DFT results

## AlGa6As7 in No. 160
PBEsol results
average volume per atom: 23 Å³/atom